First-principles data

WPdSi [Pnma]
functional: r²SCAN
remark: doubtful: it includes the strain energy of another functional's geometry
ΔHf: -0.17 eV/atom

VCo₂Al [Fm3̄m]
functional: SevenNet-l3i5 (machine-learned potential)
lowest optical phonon frequency at Γ (imaginary shown as negative): -68.02 1/cm

FeCoNi [I4mm], P = 4 GPa
functional: MACE-MPA-0 (machine-learned potential)
atomic volume: 11.0 A^3/atom

In2Al2P3As [Pm]
functional: GGA-PBEsol
ΔHf: -0.34 eV/atom

PbFCl [P6₃/mmc], uniaxial strain ε = +0.5% along [0001]
functional: GGA-PBEsol
hole effective mass (harmonic mean over directions): 0.802 m₀
E_strain: -0.001 meV per atom
uniaxial stress (tension positive): 0.167 GPa

Co2NiGe6 [P-3m1], at 12 GPa
functional: SCAN
D(E) averaged from about 0.2 eV below to about 0.2 eV above EF: 0.235 states/eV per atom

Pt₃Se₄Te₂ [P3m1]
functional: LDA
D(E) averaged from about 0.2 eV below to about 0.2 eV above EF: 0.337 states/eV per atom

Bi₂Sb₂STe₅ [Pm]
functional: PBE+D3(BJ)
atomic volume: 31.2 A^3/atom

Ti₂NbCo₂Al₃ [Pmm2], uniaxial strain ε = -1.2% along [100]
functional: GGA-PBE
a: 3.981 Å
lattice parameter b: 4.044 Å
c lattice constant: 7.256 Å
ρ: 5.508 g cm⁻³
nearest-neighbor distance averaged over all atoms: 2.589 Å
shortest Nb–neighbor distance in the first coordination shell: 2.592 Å

Mo₂Fe₂N [P4/mmm]
functional: GGA-PBEsol
ρ: 9.327 g cm⁻³
nearest-neighbor distance averaged over all atoms: 2.057 Å
a: 3.749 Å
c lattice constant: 4.023 Å
average distance from the Mo site to the atoms in its nearest-neighbour shell: 2.616 Å

HfPtSSe₃, two-dimensional structure, both in-plane lattice constants changed by +3%
functional: MACE-MPA-0+D3(BJ) (machine-learned potential)
E_strain: 17.12 meV per atom
mean in-plane stress (σxx + σyy)/2 (negative in compression): 2.288 N/m

TaMo [Pm-3m]
functional: r²SCAN
atomic volume: 16.7 A^3/atom